{"compound": "Ca₃Al₂Si₃O₁₂ garnet", "method": "an estimate of Eu²⁺'s light (r2SCAN+U ΔSCF and a learned potential's force constants)", "estimated Stokes shift of the Eu²⁺ emission [eV]": 0.32, "predicted full width at half maximum of Eu²⁺ emission at 300 K [meV]": 248}